Calculated properties

AlIn$_2$Sb$_3$(11$\bar{2}$0) slab in P3m1, 6.7 Å thick film; HSEsol; ionization potential: 5.14 eV
wolframite-type WNiO$_4$; PBEsol; minimum interatomic distance: 1.823 Å
Hf$_8$C$_5$N in C222; PBE; formation energy per atom: -0.98 eV/atom
tetrataenite (FeNi), (110) surface plane, 10.5 Å thick film; PBEsol; electron work function: 4.72 eV
SnGe$_2$Si$_9$ in Cm; WC (remark: doubtful: it includes the strain energy of another functional's geometry); ΔH$_{mix}$ relative to GeSi$_3$ (R3m) and SnSi$_3$ (R3m): -0.157 meV per atom
Sb$_3$As$_5$ in R3m; SevenNet-l3i5 (machine-learned potential); Hill-averaged shear modulus G$_H$: 17.20 GPa; isotropic Young's modulus in the Voigt–Reuss–Hill (VRH) scheme: 43.92 GPa; highest Gamma-point phonon wavenumber of the calculated cell: 204.8 cm^-1; enthalpy of mixing ΔH$_{mix}$ with respect to pure R$\bar{3}$m antimony and R$\bar{3}$m arsenic: -2.185 meV per atom
GeSe, Sb-for-Ge substitution in a sheet, 1 of 16 replaced; PBEsol; ΔE$_{sub}$: 0.93 eV
Zn$_2$SeTe in R3m, neutral Te on the Se site, 28-atom supercell under +0.5% (0001) biaxial strain ({111} of the parent cubic lattice); HSEsol; computed largest eigenvalue gap in the neighborhood of the Fermi level: 1.704 eV; computed HOMO-LUMO energy gap ΔE$_{HL}$: 1.704 eV [experimental value: undoped ZnSe0.5Te0.5 (alloy, F-43m): band gap 2.3 eV]